First-principles data

DFT (r2SCAN) gives CsGaHP3O10 (C2, no. 5) a computed dE_g^dir/d ln V of -8.18 eV and a modulus of hydrostatic compression of 69.9 GPa.

DFT (r2SCAN) gives BaAlTaO5 (C2/c) a computed dE_g^dir/d ln V of -3.47 eV and a modulus of hydrostatic compression of 131 GPa.